First-principles data

film of GaSb(100) on ZnSnAs2(100), lattice match 3 by r2SCAN+rVV10 with HSE06 band edges (remark: not checked against measurements) → valence offset (film less substrate) 0.43 eV, conduction offset (film less substrate) 0.40 eV
film of CuInS2(110) on CdZnTe2(100) [zincblende (110)] by r2SCAN+rVV10 with HSE06 band edges (remark: this method missed its lab check) → valence offset (film less substrate) -0.05 eV, conduction offset (film less substrate) -0.39 eV